DFT results

Formula & Symmetry & Method & Mean electron mass [electron masses] \\
\hline
LaTaN2O & P21/c & DFT-PBEsol & 0.77 \\